Computed values

MACE-MPA-0 (machine-learned potential) predicts that IrSn [R-3m] has a bulk modulus B_0 of 166 GPa. DFT-r2SCAN gives HfTaSeTe3 [Pm] ((001)-plane biaxial strain: -2%) a calculated energy band gap of 0.0 eV. SOGGA11 gives NS3F [Pc] (remark: doubtful: it includes the strain energy of another functional's geometry) an E_form of 0.1 eV atom⁻¹. OFR2 gives AlAs [I4/mmm] a density of electronic states g(E) within roughly 0.4 eV on either side of the Fermi level of 0.341 states/eV per atom. DFT-PBEsol gives Pb2NbTaO6 [P4/mmm] an atomic volume of 13 Å^3/atom. HSE03 predicts that Ni5GaP [P4/mmm] (+2% biaxial strain in the (100) plane) has a density of electronic states g(E) within roughly 0.2 eV on either side of the Fermi level of 0.114 states/eV per atom, an E_strained − E_unstrained of 7.757 meV/atom and a direction-averaged in-plane stress σ_ip (positive for tension) of 5.167 GPa. DFT-r2SCAN gives IrPd3 [Pm-3m] (on the lattice of IrRh3) a shear modulus (VRH average) of 113.7 GPa, a Young's modulus (Voigt–Reuss–Hill average) of 304.3 GPa, an elastic constant C11 of 409.6 GPa, an elastic constant C12 of 265.3 GPa, an elastic constant C44 of 154.2 GPa and a Voigt-Reuss-Hill Poisson ratio ν_VRH of 0.338. MS-B86bl predicts that BaNbN2O8 [P-3m1] has a density of electronic states g(E) within roughly 0.4 eV on either side of the Fermi level of 0.200 states/eV per atom. DFT-r2SCAN gives IrPdGe [P4/nmm] ((100)-plane biaxial strain: +2%) (remark: doubtful) an E_strained − E_unstrained of 8.642 meV/atom. r²SCAN+D3(BJ) gives Kr [P6_3/mmc] a directionally averaged hole effective mass (harmonic mean) of 2.124 mₑ. DFT-HSE06 predicts that TaCo4Al5 [P4/mmm] ((001)-plane biaxial strain: +1%) has a calculated energy band gap of 0.0 eV. PET-OMAD-S (machine-learned potential) gives WGe4C5 [R3m] an atomic volume of 12 Å^3/atom.